DFT results

We ran DFT-PBE on Hf<sub>2</sub>TiO<sub>6</sub> in P-3m1, no. 164 and found that its computed E<sub>g</sub> is 1.85 eV. When ZrTi<sub>2</sub>Nb<sub>2</sub>N<sub>5</sub> in R3m, no. 160 (uniaxially strained by -3.6% along [0001]) is calculated with DFT-r2SCAN (remark: doubtful: the k-mesh, or the interpolation on it, may be too coarse), the density of states within about 0.2 eV of the Fermi energy is 0.414 states/eV per atom. When GeSi3 in P3m1 is calculated with PBEsol0, the computed smallest valence-to-conduction band gap at the same k-point is 1.963 eV. When K<sub>6</sub>ZnTe<sub>4</sub> in P6<sub>3</sub>mc, no. 186 ((0001) plane strained biaxially by -1%) is calculated with AM05, the computed E<sub>g</sub> is 1.89 eV. We ran DFT-PBE on KTiPCl in R3m, no. 160 (uniaxially strained by -4.5% along [0001]) and found that its magnetic moment is 0.25 μB per atom. We ran DFT-PBE on MnCd<sub>2</sub>Al in Fm-3m, no. 225 and found that its density of states within about 0.2 eV of the Fermi energy is 0.556 states/eV per atom, its average v<sub>F</sub> is 5.006 10⁵ m/s, its spin polarisation near the Fermi level is -38.53 % and its largest single-site spin moment (m<sub>max</sub>) is 3.592 Bohr magnetons. We ran DFT-PBEsol on Ge3Sn in P-3m1 (-0.8% biaxial strain in the (0001) plane) and found that its volume per atom is 25.3 Å³ per atom. When AgPd<sub>6</sub>AuSn<sub>4</sub> in P-3m1, no. 164 (under 1.5 GPa) is calculated with DFT (LDA) (remark: doubtful), the density of states within about 0.4 eV of the Fermi energy is 0.376 states/eV per atom.